formula  space group  functional  result
tetragonal CCuRuY$_2$  P4/mmm, No. 123  DFT (r2SCAN)  average Bader volume of Y 15.7 Å^3; average Bader volume of Ru 24.0 Å^3; average Bader volume of Cu 25.5 Å^3; average Bader volume of C 12.5 Å^3
C<sub>12</sub>H<sub>17</sub>ClFNO  P2<sub>1</sub>  r²SCAN+rVV10  C 2p PDOS per atom integrated over occupied states 2.9; mean energy of the filled carbon 2p states measured from the valence band edge -4.59 eV; H 1s PDOS per atom integrated over occupied states 0.7; mean energy of the filled hydrogen 1s states measured from the valence band edge -5.35 eV; O 2p PDOS per atom integrated over occupied states 4.8; mean energy of the filled oxygen 2p states measured from the valence band edge -3.24 eV